Task: estimate the DFT (PBEsol) result for PdSi in Pmmn, no. 59 (external pressure of 1.5 GPa).
Answer: near-Fermi-level density of states (DOS, window half-width ≈ 0.2 eV) 0.243 states/eV per atom, average electron speed at the Fermi level 7.310 10⁵ m/s and H − H(Pnma) 28.58 meV/atom

Q: What does DFT (PBE) give for HfTi2Ni3Sn3 in Imm2, no. 44 (ε_[001] = +0.8%, uniaxial)?
A: The volume is 18.2 Å³/atom.

Task: estimate the PET-MAD-S 1.6 (machine-learned potential) result for PbSnAsBi in R3m, no. 160 (remark: without LO-TO splitting).
Answer: highest-frequency Γ mode without LO–TO splitting 166 cm⁻¹

Task: estimate the PET-OMAD-S (machine-learned potential) result for PbZrS3 in Pnma, no. 62 (under biaxial strain of -3.6% in the (010) plane, other dimensions fixed).
Answer: total energy per atom referenced to zero strain 15.77 meV/atom and average in-plane stress (tensile positive) -3.464 GPa